SevenNet-0 (machine-learned potential) predicts that a substitutional Ti impurity at the Ta site (site 3 of 3) in Ta3HfC3 (R3m) (1-in-12 replacement) has a substitution energy of -0.19 eV.
HSE06 gives Ba substituting for Ca (18-fold site) in Ca3Mg7In4 (P-1) (1 in 6) a substitution energy of -0.18 eV.
MS0 predicts that a substitutional I impurity at the S site (site 4 of 4) in ZnCd5S6 (R3) (1-in-12 replacement) (remark: doubtful: it includes the strain energy of another functional's geometry) has a substitution energy of 1.72 eV.
PET-OMat-S (machine-learned potential) gives a substitutional Au impurity at the P site (site 4 of 5) in BeP2 (C2/c) (1-in-32 replacement) a substitution energy of 1.69 eV.
LDA gives S substituting for O (next to 1 W) in wolframite-type MgWO4 (P2/c) (1 in 16) a substitution energy of 4.71 eV.
PET-OMAD-S (machine-learned potential) gives a substitutional Ga impurity at the Sb site in chalcostibite CuSbS2 (1-in-8 replacement) a substitution energy of -0.40 eV.
PET-MAD-S 1.6 (machine-learned potential) predicts that a substitutional Ta impurity at the In site in InTe-II (1-in-16 replacement) has a substitution energy of 1.02 eV.
PET-OMat-S (machine-learned potential) gives a substitutional Zr impurity at the Hf site (next to 6 N) in Nb2Hf2CN3 (P4/mmm) (1-in-8 replacement) a substitution energy of -0.01 eV.
PBEsol gives V substituting for Mo (6-fold site) in WMo9Ge6 (C2) (1 in 18) a substitution energy of -0.78 eV.
HSE06 predicts that a substitutional As impurity at the Ge site (site 2 of 3) in SnGe6Si (I-4) (1-in-24 replacement) (remark: doubtful) has a substitution energy of 0.57 eV.
PBEsol predicts that a substitutional Zn impurity at the Si site in Al3SrSi (I4mm) (1-in-5 replacement) has a substitution energy of -0.26 eV.
r2SCAN+D3(BJ) predicts that a substitutional Ge impurity at the C site in Zr4CN3 (P4/mmm) (1-in-4 replacement) has a substitution energy of 4.14 eV.
PET-OMat-S (machine-learned potential) gives a substitutional Cu impurity at the Al site in Al2Ni5Ge (C2/m) (1-in-8 replacement) a substitution energy of 0.67 eV.
SevenNet-l3i5 (machine-learned potential) predicts that a substitutional Mn impurity at the Ru site in Al3Ru4Ti (I4/mmm) (1-in-16 replacement) has a substitution energy of 0.90 eV.
r²SCAN gives a substitutional W impurity at the Mo site (site 1 of 3) in Mo3Ti5N4 (Pmm2) (1-in-6 replacement) a substitution energy of 0.28 eV.
r²SCAN predicts that a substitutional C impurity at the N site (next to 3 Zr) in Zr3Si3N8 (R3) (1-in-16 replacement) has a substitution energy of 4.49 eV.